DFT results

GGA-PBE predicts that InGaAlAs3 (Imm2) has a bulk modulus of 58 GPa.
MACE-MPA-0 (machine-learned potential) predicts that NiCu2Al4 (R3m) has a bulk modulus of 106 GPa.